ZrSnSe4 (space group P2/m), sheet, 2 layers
functional: DFT (LDA)
work function: 6.07 eV

CoFe (space group R-3m), (11-20) surface, 7.6 Å film
functional: DFT-PBE
work function: 4.07 eV

Ni3IrGe2Si2 (100) (space group I4mm, tetragonal), 6.9 Å thick film
functional: DFT-PBE
work function: 4.69 eV

Pb3SSe2 (space group Immm), (001) surface, 6.4 Å film
functional: DFT-PBEsol
work function: 4.46 eV